According to r²SCAN, ScIr<sub>6</sub>P<sub>4</sub> (P-6, no. 174) has a magnetic moment of 0.00 μB/atom. At the r²SCAN level, SiC: 4H-SiC with 3 O added and 1 C removed, in charge state +2, structure 026ef9 shows an energy from the start of -2.60 eV.